Calculated properties

formula; system; method; remark; Arrhenius activation energy of the reaction from the adsorbed state at 250 °C [eV]; log10 of the rate constant from the adsorbed state in s⁻¹ at 250 °C; decadic logarithm of the reverse reaction rate constant, k in s⁻¹, at 250 °C; log10 γ (γ = reaction probability per collision) at 250 °C
Si(100)-(2×1), with one H on each dimer atom, carrying the product of Si-H* + Ru(cymene)(chd) → Si-Ru(cymene)(chd·H)*; reaction Ru(cymene)(chd·H)* + H2 → RuH(cymene)* + chd·H2, at a gas pressure of 10 Pa, in a 1.18 nm² simulation cell; transition-state theory on HSE06-D3(BJ)//r2SCAN+rVV10; "not checked against measurements; a lower path may exist; the precursor's own reaction is doubtful; the saddle may be that of another motion"; 1.06; 2.0; 2.9; -9.9